PBEsol run on Pt₂Al₃ (P3̄m1, No. 164), Na dopant on a Pt site (NaPt), 1-in-18 replacement (remark: doubtful) finished: substitution energy = 4.20 eV
r²SCAN run on TiCu₆Al (Pmm2, No. 25), Ga dopant on an Al site (GaAl), 1-in-4 replacement (remark: doubtful: it includes the strain energy of another functional's geometry) finished: substitution energy = 0.53 eV
PET-OMat-S (machine-learned potential) run on Sc6IrTe2 (P31m), Sn substituting for Ir, 1 in 6 finished: substitution energy = 1.10 eV
r2SCAN+rVV10 run on MgHgS2 (I-42d), As substituting for S, 1 in 16 finished: substitution energy = 2.60 eV
r²SCAN run on Cs₂NaLi₃As₂ (Pm, No. 6), K dopant on a Na site (KNa), 1-in-4 replacement finished: substitution energy = 0.42 eV
r²SCAN run on Y₂TeSe (R3m, No. 160), P dopant on a Se site (PSe), 1-in-7 replacement finished: substitution energy = -0.11 eV
rev-vdW-DF2 run on SnGe₄Si₇ (Cm, No. 8), Al dopant on a Ge site (AlGe) (site 3 of 4), 1-in-12 replacement (remark: doubtful: it includes the strain energy of another functional's geometry) finished: substitution energy = 0.20 eV
r²SCAN run on Sc₂Se₃ (C2/c, No. 15), Ti dopant on a Sc site (TiSc) (site 1 of 2), 1-in-12 replacement finished: substitution energy = 1.88 eV
PBEsol run on CaNb₂Ru₃ (P4/mmm, No. 123), W dopant on a Nb site (WNb), 1-in-8 replacement finished: substitution energy = 1.09 eV
HSE06 run on Cd₂SnO₄ (Pbam, No. 55), Zr dopant on a Cd site (ZrCd), 1-in-8 replacement (remark: doubtful: it includes the strain energy of another functional's geometry) finished: substitution energy = -3.59 eV
rev-vdW-DF2 run on TaIrSi (F4̄3m, No. 216), Os dopant on an Ir site (OsIr), 1-in-16 replacement (remark: doubtful: it includes the strain energy of another functional's geometry) finished: substitution energy = 1.60 eV
MACE-MPA-0 (machine-learned potential) run on Mo₂SeTe₃ (P2/m, No. 10), I dopant on a Se site (ISe), 1-in-4 replacement (remark: doubtful: it includes the strain energy of another functional's geometry) finished: substitution energy = 0.97 eV
PBEsol run on W₂C (P3̄1m, No. 162), Mo dopant on a W site (MoW), 1-in-18 replacement finished: substitution energy = -0.21 eV
PBEsol run on BaLa2S4 (I-42d), Sb substituting for S, 1 in 16 (remark: doubtful) finished: substitution energy = 3.41 eV
r2SCAN+D3(BJ) run on Pt₃GaO₈ (R3̄m, No. 166), Ge dopant on a Ga site (GeGa), 1-in-4 replacement finished: substitution energy = -0.82 eV
BEEF-vdW run on Ba₂CuZnO₄ (P4/mmm, No. 123), Sb dopant on a Cu site (SbCu), 1-in-4 replacement (remark: doubtful: it includes the strain energy of another functional's geometry) finished: substitution energy = 0.53 eV
MACE-MPA-0+D3(BJ) (machine-learned potential) run on Ga7P2As4Sb (R3m), Pb substituting for Ga (site 3 of 7), 1 in 21 finished: substitution energy = 1.33 eV
PET-MAD-S 1.6 (machine-learned potential) run on Ti2C (R-3m), F substituting for C, 1 in 12 finished: substitution energy = -1.20 eV
LDA run on Co₂Al₅ (P6₃/mmc, No. 194), Re dopant on a Co site (ReCo) (12-fold site), 1-in-8 replacement (remark: doubtful: it includes the strain energy of another functional's geometry) finished: substitution energy = 1.22 eV
HSE06 run on Ta₂Mo₂CN (P3̄m1, No. 164), B dopant on a C site (BC), 1-in-4 replacement finished: substitution energy = 0.30 eV
r²SCAN run on δ-FeAl₃Si₂ (Pbcn, No. 60), Ga dopant on a Si site (GaSi), 1-in-8 replacement finished: substitution energy = 0.15 eV
SevenNet-l3i5 (machine-learned potential) run on BaCuO2 (P4/mmm), N substituting for O, 1 in 16 finished: substitution energy = 4.07 eV
r²SCAN run on TaMnPt2 (P4/mmm), Hf substituting for Ta, 1 in 8 finished: substitution energy = -1.11 eV
WC run on Ca₂NbNi₃As₄ (C222, No. 21), Sc dopant on a Ca site (ScCa), 1-in-6 replacement (remark: doubtful: it includes the strain energy of another functional's geometry) finished: substitution energy = 0.35 eV
SOGGA11 run on PtSe2 (R-3m), Bi substituting for Pt, 1 in 8 (remark: doubtful: it includes the strain energy of another functional's geometry) finished: substitution energy = 1.05 eV
MACE-MPA-0 (machine-learned potential) run on GdMnSi (P4/nmm), As substituting for Si, 1 in 8 finished: substitution energy = -0.46 eV
PBEsol run on AuIn₂ (Fm3̄m, No. 225), vanadium dopant on an Au site, 1-in-8 replacement finished: substitution energy = 2.19 eV
r2SCAN+D3(BJ) run on LaAl₃O₆ (C2/c, No. 15), Sr dopant on a La site (SrLa), 1-in-4 replacement finished: substitution energy = 4.05 eV
HSE06 run on M-type GdTaO₄ (C2/c, No. 15), La dopant on a Ta site (LaTa), 1-in-4 replacement (remark: doubtful: it includes the strain energy of another functional's geometry) finished: substitution energy = 4.78 eV
r2SCAN+rVV10 run on rutile GeO₂ (P4₂/mnm, No. 136), Te dopant on a Ge site (TeGe), 1-in-8 replacement finished: substitution energy = 5.00 eV
AM05 run on VCo2Si3 (R3m), Mn substituting for Co (next to 5 Si and 3 V), 1 in 8 (remark: doubtful: it includes the strain energy of another functional's geometry) finished: substitution energy = 1.27 eV
PET-OMat-S (machine-learned potential) run on In₃GaP₄ (R3m, No. 160), Sb dopant on a P site (SbP) (site 4 of 8), 1-in-24 replacement finished: substitution energy = 0.74 eV